{"formula": "tetragonal CaFe2Si2", "sg": "I4/mmm, #139", "xc": "Meep, on r2SCAN", "extinction ratio of the wire-grid polariser at a wavelength of 193 nm [dB]": 22.7, "transmittance of the wire-grid polariser at a wavelength of 193 nm [%]": 28}
{"formula": "trigonal Mg2CdBi2", "sg": "P3m1, #156", "xc": "Meep, on r2SCAN+rVV10", "extinction ratio of the wire-grid polariser at a wavelength of 193 nm [dB]": 7.1, "transmittance of the wire-grid polariser at a wavelength of 193 nm [%]": 27}
{"formula": "rhombohedral PTeSe3", "sg": "R3m, #160", "xc": "Meep, on r2SCAN+rVV10", "extinction ratio of the wire-grid polariser at a wavelength of 193 nm [dB]": 1.0, "transmittance of the wire-grid polariser at a wavelength of 193 nm [%]": 14}
{"formula": "orthorhombic SrLa2O4", "sg": "Cmce, #64", "xc": "Meep, on r2SCAN with the gap of HSE06", "extinction ratio of the wire-grid polariser at a wavelength of 193 nm [dB]": 25.0, "transmittance of the wire-grid polariser at a wavelength of 193 nm [%]": 20}
{"formula": "rhombohedral GeSb2Te4", "sg": "R3m, #160", "xc": "Meep, on r2SCAN+rVV10 with the gap of HSE06", "extinction ratio of the wire-grid polariser at a wavelength of 193 nm [dB]": 12.9, "transmittance of the wire-grid polariser at a wavelength of 193 nm [%]": 24}
{"formula": "orthorhombic TmPdP", "sg": "Pnma, #62", "xc": "Meep, on r2SCAN+rVV10", "extinction ratio of the wire-grid polariser at a wavelength of 193 nm [dB]": 27.3, "transmittance of the wire-grid polariser at a wavelength of 193 nm [%]": 28}
{"formula": "DyCoSn", "sg": "Pnma", "case": "gap: HSE06, wavelength: 193, period: 100, width: 30, height: 150", "xc": "Meep, on PBEsol", "extinction ratio of the wire-grid polariser at a wavelength of 193 nm [dB]": 18.9, "transmittance of the wire-grid polariser at a wavelength of 193 nm [%]": 30}
{"formula": "CaAu6Si2", "sg": "P4/mmm", "xc": "Meep, on r2SCAN", "extinction ratio of the wire-grid polariser at a wavelength of 193 nm [dB]": 15.5, "transmittance of the wire-grid polariser at a wavelength of 193 nm [%]": 26}